DFT results

We ran optB88-vdW on rev-vdW-DF2 geometries on an ordered monolayer of the alkyne C20H38 (R-C≡CH → RCC* + ½ H2, R = octadecyl) on clean Ni(111) (3.85 molecules per nm², 1 per cell) (remark: not checked against measurements; uncertain by about 0.2 μB) and found that its adsorption-induced change in the spin magnetic moment of the ferromagnetic slab is -1.3 μB per molecule.
When an ordered monolayer of the amine C10H6F17N (R-NH2 → RNH2*, R = 1H,1H,2H,2H-perfluorodecyl) on clean Co(0001) (3.17 molecules per nm², 1 per cell) is calculated with BEEF-vdW on rev-vdW-DF2 geometries (remark: not checked against measurements; uncertain by about 0.2 μB), the adsorption-induced change in the spin magnetic moment of the ferromagnetic slab is -0.3 μB per molecule.